The (112) facet of TiNi₉Si₂ (space group P4/mmm, tetragonal) (no spin) was studied in r2SCAN, where its surface energy equals 2.40 J/m². Within r2SCAN, the (11-21) surface of Er2Fe6Co6P7 (space group P-6) is found to have a surface energy of 2.01 J/m².